DFT results

- SrPdZnGe2 (space group I-4m2), -1.5% uniaxial strain along [100]: PET-OMat-S (machine-learned potential) energy relative to the unstrained cell 1.171 meV/atom, uniaxial stress, positive in tension -1.210 GPa
- 4H-SiC (space group P63mc, hexagonal), under uniaxial strain of +0.8% in the [1-100] direction: MACE-MPA-0 (machine-learned potential) energy relative to the unstrained cell 0.866 meV/atom, uniaxial stress, positive in tension 3.294 GPa